{"compound": "amorphous oxide of In and Ga in the atomic ratio 1:5", "system": "Ga atom (neighbours O at 1.87, 1.88 and 1.88 Å; nearest metal Ga at 3.12 Å; 1.55 Å from the defect) with the most spin in its sphere at an O vacancy (charge +1; the missing O was bonded to 3 Ga; nearest metals Ga at 1.5 Å, Ga at 2.4 Å, Ga at 2.7 Å, Ga at 2.8 Å and Ga at 3.1 Å)", "method": "DFT-r2SCAN", "remark": "not checked against measurements; a learned potential made the glass; it may ionize in a larger cell; this method's Ga and In couplings were 30 to 70% too small in two measured radicals; the isotropic part lacks core polarization; this form is never the stable one in HSE06", "isotropic average Tr(A)/3 of the ⁶⁹Ga hyperfine tensor [MHz]": 3420, "gallium-69 principal hyperfine value of least magnitude [MHz]": 3360, "intermediate-magnitude principal value of the ⁶⁹Ga hyperfine tensor [MHz]": 3361, "⁶⁹Ga HFC tensor principal value of greatest magnitude [MHz]": 3540}
{"compound": "amorphous oxide of Ga and Zn in the atomic ratio 5:1", "system": "Ga atom (neighbours O at 1.85, 1.88 and 1.89 Å; nearest metal Zn at 2.91 Å; 1.8 Å from the defect) with the most spin in its sphere at an O vacancy (charge +1; the missing O was bonded to 2 Ga and 2 Zn; nearest metals Ga at 1.8 Å, Zn at 2.0 Å, Zn at 2.2 Å, Ga at 2.3 Å and Ga at 3.2 Å)", "method": "HSE06 on r²SCAN geometries", "remark": "not checked against measurements; a learned potential made the glass; this method's Ga and In couplings were 30 to 70% too small in two measured radicals; the isotropic part lacks core polarization; this form is never the stable one in HSE06", "isotropic average Tr(A)/3 of the ⁶⁹Ga hyperfine tensor [MHz]": 2603, "gallium-69 principal hyperfine value of least magnitude [MHz]": 2537, "intermediate-magnitude principal value of the ⁶⁹Ga hyperfine tensor [MHz]": 2541, "⁶⁹Ga HFC tensor principal value of greatest magnitude [MHz]": 2732}
{"compound": "amorphous Ga2O3", "system": "Ga atom (neighbours O at 1.84, 1.85, 1.86 and 1.95 Å; nearest metal Ga at 2.94 Å; 2.07 Å from the defect) at an O vacancy (charge +1; the missing O was bonded to 4 Ga; nearest metals Ga at 1.7 Å, Ga at 2.1 Å, Ga at 2.2 Å, Ga at 2.3 Å and Ga at 3.3 Å)", "method": "LAK on r²SCAN geometries", "remark": "not checked against measurements; a learned potential made the glass; the isotropic part lacks core polarization; this form is never the stable one in HSE06", "isotropic average Tr(A)/3 of the ⁶⁹Ga hyperfine tensor [MHz]": 97.0, "gallium-69 principal hyperfine value of least magnitude [MHz]": 84.0, "intermediate-magnitude principal value of the ⁶⁹Ga hyperfine tensor [MHz]": 86.0, "⁶⁹Ga HFC tensor principal value of greatest magnitude [MHz]": 122}
{"compound": "amorphous oxide of Ga and Zn in the atomic ratio 1:1", "system": "Ga atom (neighbours O at 1.81, 1.81, 1.85 and 1.91 Å; nearest metal Ga at 2.96 Å; 4.61 Å from the defect) at an O vacancy (charge +1; the missing O was bonded to 1 Ga and 2 Zn; nearest metals Ga at 1.6 Å, Zn at 1.6 Å, Zn at 2.5 Å, Ga at 3.3 Å and Ga at 3.3 Å)", "method": "HSE06 on r²SCAN geometries", "remark": "not checked against measurements; a learned potential made the glass; this method's Ga and In couplings were 30 to 70% too small in two measured radicals; the isotropic part lacks core polarization; this form is never the stable one in HSE06", "isotropic average Tr(A)/3 of the ⁶⁹Ga hyperfine tensor [MHz]": 50.0, "gallium-69 principal hyperfine value of least magnitude [MHz]": 45.7, "intermediate-magnitude principal value of the ⁶⁹Ga hyperfine tensor [MHz]": 46.1, "⁶⁹Ga HFC tensor principal value of greatest magnitude [MHz]": 58.1}
{"compound": "amorphous mixed oxide of indium, gallium and zinc in the atomic proportions 1:4:1", "system": "Ga atom (neighbours O at 1.86, 1.91, 1.92 and 2.13 Å; H at 1.83 Å; nearest metal Ga at 3.00 Å; 1.83 Å from the defect) with the most spin in its sphere at an O vacancy holding two H (charge +1; as H2; the missing O was bonded to 1 In and 2 Ga; nearest metals Ga at 2.1 Å, In at 2.5 Å, Ga at 2.6 Å, Ga at 2.9 Å and Ga at 3.4 Å)", "method": "LAK on r²SCAN geometries", "remark": "not checked against measurements; a learned potential made the glass; the isotropic part lacks core polarization; this form is never the stable one in HSE06", "isotropic average Tr(A)/3 of the ⁶⁹Ga hyperfine tensor [MHz]": 1455, "gallium-69 principal hyperfine value of least magnitude [MHz]": 1390, "intermediate-magnitude principal value of the ⁶⁹Ga hyperfine tensor [MHz]": 1392, "⁶⁹Ga HFC tensor principal value of greatest magnitude [MHz]": 1585}
{"compound": "amorphous InGaZnO4 of low density (5.24 g/cm³)", "system": "Ga atom (neighbours O at 1.82, 1.83, 1.85 and 1.89 Å; nearest metal Zn at 3.13 Å; 4.71 Å from the defect) at an O vacancy (charge +1; the missing O was bonded to 2 Ga and 1 Zn; nearest metals Ga at 1.8 Å, Zn at 2.1 Å, Ga at 2.7 Å, Zn at 3.1 Å and Zn at 3.6 Å)", "method": "DFT-r2SCAN", "remark": "not checked against measurements; a learned potential made the glass; this method's Ga and In couplings were 30 to 70% too small in two measured radicals; the isotropic part lacks core polarization; this form is never the stable one in HSE06", "isotropic average Tr(A)/3 of the ⁶⁹Ga hyperfine tensor [MHz]": 62.4, "gallium-69 principal hyperfine value of least magnitude [MHz]": 59.6, "intermediate-magnitude principal value of the ⁶⁹Ga hyperfine tensor [MHz]": 60.2, "⁶⁹Ga HFC tensor principal value of greatest magnitude [MHz]": 67.3}
{"compound": "amorphous mixed oxide of indium, gallium and zinc in the atomic proportions 1:3:6", "system": "Ga atom (neighbours O at 1.86, 1.87 and 1.93 Å; nearest metal Zn at 3.03 Å; 1.75 Å from the defect) with the most spin in its sphere at an O vacancy (charge +1; the missing O was bonded to 2 Ga and 1 Zn; nearest metals Ga at 1.7 Å, Zn at 2.6 Å, Zn at 3.1 Å, Ga at 3.2 Å and Zn at 3.5 Å)", "method": "DFT-r2SCAN", "remark": "not checked against measurements; a learned potential made the glass; this method's Ga and In couplings were 30 to 70% too small in two measured radicals; the isotropic part lacks core polarization; this form is never the stable one in HSE06", "isotropic average Tr(A)/3 of the ⁶⁹Ga hyperfine tensor [MHz]": 3283, "gallium-69 principal hyperfine value of least magnitude [MHz]": 3207, "intermediate-magnitude principal value of the ⁶⁹Ga hyperfine tensor [MHz]": 3207, "⁶⁹Ga HFC tensor principal value of greatest magnitude [MHz]": 3434}
{"compound": "amorphous mixed oxide of indium, gallium and zinc in the atomic proportions 1:2:1", "system": "Ga atom (neighbours O at 1.83, 1.93 and 1.94 Å; nearest metal Ga at 2.95 Å; 1.74 Å from the defect) with the most spin in its sphere at an O vacancy (charge +1; the missing O was bonded to 3 Ga; nearest metals Ga at 1.7 Å, Ga at 1.9 Å, Ga at 2.6 Å, Ga at 3.4 Å and Zn at 3.4 Å)", "method": "LAK on r²SCAN geometries", "remark": "not checked against measurements; a learned potential made the glass; the isotropic part lacks core polarization; this form is never the stable one in HSE06", "isotropic average Tr(A)/3 of the ⁶⁹Ga hyperfine tensor [MHz]": 1150, "gallium-69 principal hyperfine value of least magnitude [MHz]": 1093, "intermediate-magnitude principal value of the ⁶⁹Ga hyperfine tensor [MHz]": 1095, "⁶⁹Ga HFC tensor principal value of greatest magnitude [MHz]": 1261}
{"compound": "amorphous oxide of Ga and Zn in the atomic ratio 2:1", "system": "Ga atom (neighbours O at 1.80, 1.90 and 1.95 Å; nearest metal Ga at 2.87 Å; 4.85 Å from the defect) with the most spin in its sphere at an O vacancy holding one H (charge 0; as H on metal; the missing O was bonded to 2 Ga and 1 Zn; nearest metals Zn at 1.6 Å, Ga at 1.9 Å, Ga at 2.2 Å, Zn at 3.3 Å and Zn at 3.6 Å)", "method": "HSE06 on r²SCAN geometries", "remark": "not checked against measurements; a learned potential made the glass; this method's Ga and In couplings were 30 to 70% too small in two measured radicals; the isotropic part lacks core polarization; this form is never the stable one in HSE06", "isotropic average Tr(A)/3 of the ⁶⁹Ga hyperfine tensor [MHz]": 1388, "gallium-69 principal hyperfine value of least magnitude [MHz]": 1321, "intermediate-magnitude principal value of the ⁶⁹Ga hyperfine tensor [MHz]": 1326, "⁶⁹Ga HFC tensor principal value of greatest magnitude [MHz]": 1518}
{"compound": "amorphous Ga-Zn oxide (Ga:Zn = 1:5)", "system": "Ga atom (neighbours O at 1.83, 1.84 and 1.90 Å; nearest metal Zn at 2.72 Å; 1.83 Å from the defect) with the most spin in its sphere at an O vacancy (charge +1; the missing O was bonded to 1 Ga and 3 Zn; nearest metals Ga at 1.8 Å, Zn at 2.3 Å, Zn at 2.3 Å, Zn at 2.4 Å and Zn at 3.5 Å)", "method": "LAK on r²SCAN geometries", "remark": "not checked against measurements; a learned potential made the glass; the isotropic part lacks core polarization; this form is never the stable one in HSE06", "isotropic average Tr(A)/3 of the ⁶⁹Ga hyperfine tensor [MHz]": 1756, "gallium-69 principal hyperfine value of least magnitude [MHz]": 1684, "intermediate-magnitude principal value of the ⁶⁹Ga hyperfine tensor [MHz]": 1686, "⁶⁹Ga HFC tensor principal value of greatest magnitude [MHz]": 1897}